Simulation summary

At the harmonic transition-state theory on rev-vdW-DF2 level, the reaction Ru(C2H5)Cp(CO)2* → RuCp(CO)2* + C2H5* on Ru(10-11) (remark: this method missed its lab check on barriers) shows a log10 of the forward rate constant in s⁻¹ at 200 °C of 3.8, a log10 of the forward rate constant in s⁻¹ at 300 °C of 5.7, a log10 of the forward rate constant in s⁻¹ at 400 °C of 7.0 and a 300 °C reverse rate constant per site at unit coverages, log10(k/s⁻¹) of -6.1.
At the harmonic transition-state theory on rev-vdW-DF2 level, the reaction Ir(cod)(Cp)* → Ir(cyclo[CCHCHCHCH])(cod)* + H* on Ir(211) precovered with 7.7 CO per nm² (1.82 nm² cell, cod: 1,5-cyclooctadiene) (remark: this method missed its lab check on clean surfaces' barriers; the saddle has no imaginary mode on a rigid slab; the barrier may be too low, as DFT didn't follow the whole path; may be too fast, as any rise to the separated fragments isn't counted) shows a log10 of the forward rate constant in s⁻¹ at 200 °C of 3.6, a log10 of the forward rate constant in s⁻¹ at 300 °C of 5.1 and a log10 of the forward rate constant in s⁻¹ at 400 °C of 6.2.